Q: What does r²SCAN on r²SCAN+rVV10 geometries give for a surface Mo atom (bonded to 2 O and 10 Mo, and to Cl of the adsorbate; 1.1 Å below the adsorbate-free surface's top heavy atom) beside reacted BCl3 (split into BCl2 (on Mo and O) and Cl (on Mo)) on Mo(110), with half a layer of O in threefold hollows (2×1) (coverage 0.89 per nm²) (remark: other products may be lower)?
A: The Q_Bader of Mo (ground state) is 0.72 e and the Q_Bader of Mo (final state, incl. core-hole charge) is 0.26 e.